{"formula": "KNbO3", "sg": "Amm2", "xc": "r2SCAN", "remark": "no self-trapped carrier was found", "energy gain on self-trapping of an excess electron [eV]": 0.00}
{"formula": "Zn5Dy", "sg": "P6/mmm, No. 191", "xc": "r²SCAN+rVV10", "particle elongation (Gibbs–Wulff construction)": 1.04, "flatness of the Wulff polyhedron": 1, "surface area fraction of the dominant form on the equilibrium crystal shape [%]": 35, "average surface energy γ_avg of the Wulff particle [J/m2]": 1.53, "energy of formation for a particle 5 nanometres in size [eV/atom]": -0.160, "Wulff shape sphericity Ψ": 0.98}
{"formula": "Pd3LaS4", "sg": "Pm-3n, No. 223", "case": "neutral S-site vacancy", "xc": "r2SCAN", "vacancy-induced Δμ_tot [μB]": 0.00}
{"formula": "NiZrGe", "sg": "Pnma, No. 62", "xc": "r2SCAN", "enthalpy of formation [eV/atom]": -0.83}